Simulation summary

LDA predicts that the (101) surface of PtCuAl4 (P4/mmm) (6.7 Å film) has a N(E) within ~0.2 eV of EF of 0.335 states/eV per atom.
PBEsol gives a (110)-oriented surface of tetragonal HfZrN2 (P4/mmm) (slab thickness = 11.3 Å) a N(E) within ~0.2 eV of EF of 0.316 states/eV per atom.